DFT results

When the added Al atom (originally bonded to 5 F) carrying 2 H (the surface has 2 F fewer) on (01-12) face of α-AlF3 after addition of one AlF3 formula unit (1.92 nm² surface cell) is calculated with r²SCAN+rVV10 (remark: a state may be metastable), the Bader atomic charge of Al is 2.50 e, the net Bader charge of all ligands is -1.49 e, the outward displacement of the Al atom is -0.01 angstrom, the d_min(Al–surface) is 1.86 angstrom and the CN of Al to the surface (remaining bonds, excluding ligands) is 3.